Computed values

r2SCAN+rVV10 run on aminated monoclinic HfO2(001), with 3.8 bridging NH2 and 3.8 bridging OH per nm², Mo atom (in ClMoO2; bonded to 2 O and Cl, and to 2 O and N of the surface) of the adsorbed product of the step N-H* + MoO2Cl2 → N-MoO2Cl* + HCl, coverage 0.95 per nm² (remark: the surface is metastable, as it has a lower form; the product may have lower forms) finished: height z (z = 0 at the top heavy atom of the adsorbate-free surface) = 0.9 Å
r2SCAN+rVV10 run on (101) face of alpha-cristobalite SiO₂ carrying 4.9 hydroxyls per square nanometre as single silanols, N atom (in C12H29HfN3; bonded to 2 C and Hf; N-C 1.38 to 1.46 Å, N-Hf 2.10 Å) of the adsorbed product of the step O-Hf(NEt2)3* + H → O-Hf(NEt2)2(NEtCHMe)* + H2 (earlier: Hf(NEt2)4 binds at O-H and loses NEt2 as HNEt2), adsorbate coverage of 0.61 per nm² (remark: the product may have lower forms) finished: height z (z = 0 at the top heavy atom of the adsorbate-free surface) = 2.3 Å
r2SCAN+rVV10 run on amorphous Al2O3 with 7.2 OH per nm², Cl atom (in Cl3Hf; bonded to Hf; Cl-Hf 2.42 Å) of the adsorbed product of the step O-H* + HfCl4 → O-HfCl3* + HCl, coverage 0.90 per nm² (remark: one small patch, and a learned potential made the glass; the surface is metastable, as it has a lower form; the product may have lower forms) finished: height z (z = 0 at the top heavy atom of the adsorbate-free surface) = 0.0 Å